First-principles data

aqueous cleavage of the Si-H bond of SiF3-H by F⁻ with NH4⁺, microsolvated by 3 additional H2O, c(preassociated etchant) = 1 mol/L, associative path; ωB97M-V/C-PCM//B3LYP-D4 (remark: this method missed its lab check; the change with temperature is unreliable); per-bond log10 TST rate (rate in s⁻¹) for 1 M preassociated etchant at T = 80 °C: 2.4
aqueous-phase silicon–carbon bond oxidation of Si(OH)2F-CH3 (a model cluster for a low-dielectric-constant organosilicate) with H2O2 as the oxidant, stepwise oxidation mechanism, 3 additional explicit waters, etchant concentration 1 mol/L; LC-ωPBE-D3(BJ)/SMD//B3LYP-D4 (remark: this method missed its lab check; the change with temperature is unreliable); decadic logarithm of the Eyring–Polanyi rate per bond in s⁻¹ at 80 °C with etchant at 1 mol dm⁻³: -15.8
aqueous cleavage of the Si-H bond of Si-H at a corner of a ten-atom cage cut from silicon and capped with H, as on a (111) face (a cluster model of silicon) by water (helped by H3PO4), 3 additional explicit water molecules, 1 M etchant, associative mechanism; LC-ωPBE-D3(BJ)/SMD//B3LYP-D4 (remark: this method missed its lab check; the change with temperature is unreliable); decadic logarithm of the Eyring–Polanyi rate per bond in s⁻¹ at 80 °C with etchant at 1 mol dm⁻³: -12.9; decadic logarithm of the Eyring–Polanyi rate per bond in s⁻¹ at 160 °C with etchant at 1 mol dm⁻³: -10.2
cleavage of the Ga–N bond by HBr in water for the GaCl2(H2O)-NH2 cluster model of GaN, 3 additional explicit water molecules, 1 M preassociated etchant, incoming ligand binds to the metal first; LC-ωPBE-D3(BJ)/SMD//B3LYP-D4 (remark: this method missed its lab check; the change with temperature is unreliable; the metal has fewer neighbors than in many solids, so may react far more easily than its film; the metal may hold too few waters; ωB97M-V's barriers on metals are below measured ones); per-bond log10 TST rate (rate in s⁻¹) for 1 M preassociated etchant at T = 80 °C: 4.8
cleavage of the Zr–O bond by H3PO4 in water for the Zr(OH)3-OZr(OH)3 cluster model of ZrO2, 1 further explicit water, etchant at 1 M, pathway in which the metal is attacked first by the new group; LC-ωPBE-D3(BJ)/SMD//B3LYP-D4 (remark: this method missed its lab check; the change with temperature is unreliable; the metal has fewer neighbors than in many solids, so may react far more easily than its film; the metal may hold too few waters; ωB97M-V's barriers on metals are below measured ones; forms with a further bridge, which can be much lower, were left out); decadic logarithm of the Eyring–Polanyi rate per bond in s⁻¹ at 80 °C with etchant at 1 mol dm⁻³: 4.7; decadic logarithm of the Eyring–Polanyi rate per bond in s⁻¹ at 160 °C with etchant at 1 mol dm⁻³: 5.8
the aqueous cleavage of the V-O bond of VO(OH)2-OVO(OH)2 (a cluster model of V2O5) by F⁻, 3 further explicit waters, etchant at 1 mol/L, a path on which the metal first binds the new group; LC-ωPBE-D3(BJ)/SMD//B3LYP-D4 (remark: this method missed its lab check; the vibrations don't confirm a saddle; the metal has fewer neighbors than in many solids, so may react far more easily than its film; the metal may hold too few waters; ωB97M-V's barriers on metals are below measured ones; forms with a further bridge, which can be much lower, were left out); decadic logarithm of the Eyring–Polanyi rate per bond in s⁻¹ at 25 °C with etchant at 1 mol dm⁻³: 5.7
oxidation of the Ge-Si bond in the SiGe cluster model GeH2F-SiH3 by aqueous peracetic acid, stepwise oxidation mechanism, 3 additional explicit waters, etchant concentration 1 mol/L; LC-ωPBE-D3(BJ)/SMD//B3LYP-D4 (remark: this method missed its lab check; the change with temperature is unreliable; ωB97M-V's barriers for Ge and SiGe are far above those from measured etch rates); decadic logarithm of the Eyring–Polanyi rate per bond in s⁻¹ at 80 °C with etchant at 1 mol dm⁻³: -5.2
aqueous-phase scission of the silicon–oxygen bond in SiF3-OSi(OH)3 (a molecular model for SiO2) by the F⁻ ion, 6 additional explicit water molecules, 1 M etchant, associative mechanism; r2SCAN-D4/SMD//B3LYP-D4 (remark: this method missed its lab check; the change with temperature is unreliable); decadic logarithm of the Eyring–Polanyi rate per bond in s⁻¹ at 80 °C with etchant at 1 mol dm⁻³: 8.7
the aqueous cleavage of the Ge-Ge bond of GeH3-GeH3 (a cluster model of germanium) by HF2⁻ with NH4⁺, 3 further explicit waters, etchant at 1 mol/L, its parts already together, direct path with no adduct; ωB97M-V/C-PCM//B3LYP-D4 (remark: this method missed its lab check; the change with temperature is unreliable; ωB97M-V's barriers for Ge and SiGe are far above those from measured etch rates); per-bond log10 TST rate (rate in s⁻¹) for 1 M preassociated etchant at T = 80 °C: -11.3
reaction of H3O⁺(aq) with the InSb model cluster InCl2(H2O)-SbH2 that hydrolyzes the In–Sb bond, hydrolysis reaction, 3 additional explicit waters, etchant concentration 1 mol/L; ωB97M-V/SMD//B3LYP-D4 (remark: this method missed its lab check; the change with temperature is unreliable; the metal has fewer neighbors than in many solids, so may react far more easily than its film; the metal may hold too few waters; ωB97M-V's barriers on metals are below measured ones); decadic logarithm of the Eyring–Polanyi rate per bond in s⁻¹ at 80 °C with etchant at 1 mol dm⁻³: -4.0; decadic logarithm of the Eyring–Polanyi rate per bond in s⁻¹ at 160 °C with etchant at 1 mol dm⁻³: -2.7
Si(OH)3–OSi(OH)F2 + H2O (aqueous Si–O cleavage assisted by H3PO4, SiO2 cluster model), 3 additional explicit water molecules, 1 M etchant, associative mechanism; r2SCAN-D4/SMD//B3LYP-D4 (remark: this method missed its lab check); decadic logarithm of the Eyring–Polanyi rate per bond in s⁻¹ at 25 °C with etchant at 1 mol dm⁻³: 1.0
Si-Si oxidation in SiH(SiH3)(OH)-SiH3 (Si cluster model) by aqueous H2O2 + HCl, extra explicit H2O: 3, etchant: 1 M and preassociated, oxidation: multistep; LC-ωPBE-D3(BJ)/SMD//B3LYP-D4 (remark: this method missed its lab check; the change with temperature is unreliable); per-bond log10 TST rate (rate in s⁻¹) for 1 M preassociated etchant at T = 80 °C: -5.7
the aqueous oxidation of the Ge-Si bond of Ge(OH)3-SiH3 (a cluster model of SiGe) by HO2⁻, 3 further explicit waters, etchant at 1 mol/L, multistep oxidation; ωB97M-V/C-PCM//B3LYP-D4 (remark: this method missed its lab check; the change with temperature is unreliable; ωB97M-V's barriers for Ge and SiGe are far above those from measured etch rates); decadic logarithm of the Eyring–Polanyi rate per bond in s⁻¹ at 80 °C with etchant at 1 mol dm⁻³: 0.6
reaction of H3O⁺(aq) with the V2O5 model cluster VO(OH)2-OVO(OH)2 that hydrolyzes the V–O bond, hydrolysis reaction, 3 additional explicit waters, etchant concentration 1 mol/L; PBE0-D3(BJ)/SMD//B3LYP-D4 (remark: this method missed its lab check; the change with temperature is unreliable; the metal has fewer neighbors than in many solids, so may react far more easily than its film; the metal may hold too few waters; ωB97M-V's barriers on metals are below measured ones; forms with a further bridge, which can be much lower, were left out); decadic logarithm of the Eyring–Polanyi rate per bond in s⁻¹ at 80 °C with etchant at 1 mol dm⁻³: -0.4; decadic logarithm of the Eyring–Polanyi rate per bond in s⁻¹ at 160 °C with etchant at 1 mol dm⁻³: 0.0
aq. ClO⁻ oxidation of Si(GeH3)3-GeH3 (Si-Ge bond, cluster model for SiGe), oxidation by a one-step mechanism, 1 mol dm⁻³ etchant, 3 explicit water molecules added; LC-ωPBE-D3(BJ)/SMD//B3LYP-D4 (remark: this method missed its lab check; the change with temperature is unreliable; only the oxidant's O transfer was searched, and its Cl transfer may be much faster; ωB97M-V's barriers for Ge and SiGe are far above those from measured etch rates); decadic logarithm of the Eyring–Polanyi rate per bond in s⁻¹ at 80 °C with etchant at 1 mol dm⁻³: -3.8
the aqueous cleavage of the In-P bond of In(OH)2(H2O)-PH2 (a cluster model of InP) by OH⁻, 1 further explicit water, etchant at 1 mol/L, hydrolysis; r2SCAN-D4/SMD//B3LYP-D4 (remark: this method missed its lab check; the change with temperature is unreliable; the metal has fewer neighbors than in many solids, so may react far more easily than its film; the metal may hold too few waters; with so few waters the barrier may be far off; ωB97M-V's barriers on metals are below measured ones); decadic logarithm of the Eyring–Polanyi rate per bond in s⁻¹ at 80 °C with etchant at 1 mol dm⁻³: -2.3
cleavage of the Nb–O bond by H3PO4 in water for the NbO(OH)2-ONbO(OH)2 cluster model of Nb2O5, extra explicit waters: 3, etchant: 1 M, path: new group binds to the metal first; LC-ωPBE-D3(BJ)/SMD//B3LYP-D4 (remark: this method missed its lab check; the change with temperature is unreliable; the metal has fewer neighbors than in many solids, so may react far more easily than its film; the metal may hold too few waters; ωB97M-V's barriers on metals are below measured ones; forms with a further bridge, which can be much lower, were left out); decadic logarithm of the Eyring–Polanyi rate per bond in s⁻¹ at 80 °C with etchant at 1 mol dm⁻³: 7.3; decadic logarithm of the Eyring–Polanyi rate per bond in s⁻¹ at 160 °C with etchant at 1 mol dm⁻³: 8.2
the aqueous cleavage of the Si-As bond of SiH2(OH)-AsH2 (a cluster model of arsenic-doped silicon) by HF with H3O⁺, 3 further explicit waters, etchant at 1 mol/L, its parts already together, associative path; PBE0-D3(BJ)/SMD//B3LYP-D4 (remark: this method missed its lab check; the change with temperature is unreliable); per-bond log10 TST rate (rate in s⁻¹) for 1 M preassociated etchant at T = 80 °C: 3.6
aqueous cleavage of the Si-Cl bond of Si(SiH3)3-Cl (a cluster model of silicon after a halogen's etch) by water (helped by F⁻), 3 more waters included explicitly, 1 mol dm⁻³ etchant, proceeds directly with no adduct; r2SCAN-D4/SMD//B3LYP-D4 (remark: this method missed its lab check; the change with temperature is unreliable; another of the molecules may react from a side branch more easily; rough, as its top isn't a saddle); decadic logarithm of the Eyring–Polanyi rate per bond in s⁻¹ at 80 °C with etchant at 1 mol dm⁻³: 5.7
aqueous cleavage of the Si-Si bond of SiH(NH2)2-SiH3 (a cluster model of silicon-rich nitride) by F⁻, 3 additional explicit water molecules, 1 M etchant, associative mechanism; PBE0-D3(BJ)/SMD//B3LYP-D4 (remark: this method missed its lab check; the change with temperature is unreliable); decadic logarithm of the Eyring–Polanyi rate per bond in s⁻¹ at 80 °C with etchant at 1 mol dm⁻³: 2.6